At the r²SCAN molecular dynamics level, the recoil ejection of Au from the surface of clean (100)-oriented gold surface (one recoil event of 4.465 eV, momentum normal to the surface and toward the vacuum, outermost Au held to the surface by 8 Au–Au bonds, 1.35 nm² cell at 0 K) shows an Au kinetic energy perpendicular to the surface at 262.35 fs of 0.49 eV and an Au kinetic energy perpendicular to the surface at 346.35 fs of 0.30 eV.